## α-Si₃N₄, under biaxial strain of -0.75% in the (0001) plane
GFN1-xTB (tight binding) results
ΔE vs. the undeformed cell: 1.423 meV per atom
direction-averaged in-plane stress σ_ip (positive for tension): -2.628 GPa

## CdFeO₂ (P4/mmm, #123), P = 3 GPa
PBEsol results
lattice constant a: 3.830 Å
density ρ: 7.424 g/cm3
avg. NN distance r_NN: 2.049 Å
d_min(Fe–first shell): 1.915 Å
distance from iron to the furthest atom in its first coordination sphere: 1.915 Å
volumetric strain: -2.151 %

## W₂CoPt (Pmm2, #25), P = 4 GPa
LDA results
density of states N(E) averaged over approximately E_F ± 0.2 eV: 0.547 states/eV per atom
avg. Fermi velocity v_F: 4.633 10⁵ m/s

## InSe (Fm-3m, #225), lattice parameters set to InTe values
PBE results
density of states N(E) averaged over approximately E_F ± 0.2 eV: 0.652 states/eV per atom
avg. Fermi velocity v_F: 6.501 10⁵ m/s
stiffness matrix element C11: 3.70 GPa
stiffness matrix element C12: 25.02 GPa
stiffness matrix element C44: 16.46 GPa